First-principles data

Crystal; Space group; System; Functional; Remark; Formation energy [eV]
triclinic Nb₄GeSe₈; P1̄, no. 2; Ge(Nb)⁰ (site 1 of 2), 26-atom supercell, referenced to the pure elements; mBEEF; doubtful: it includes the strain energy of another functional's geometry; 3.53
YScAgCu; P4mm; neutral Sc vacancy, 32-atom cell, from the pure elements; SG4; doubtful: it includes the strain energy of another functional's geometry; 1.65
monoclinic SrZnB₂O₅; C2, no. 5; Hᵢ⁰, 27-atom supercell, referenced to the pure elements; TPSS; doubtful: it includes the strain energy of another functional's geometry; 2.85
tetragonal TiCu₄ZnAl₂; P4/mmm, no. 123; V(Cu)⁰, 32-atom supercell, referenced to the pure elements; DFT-r2SCAN; -; 0.83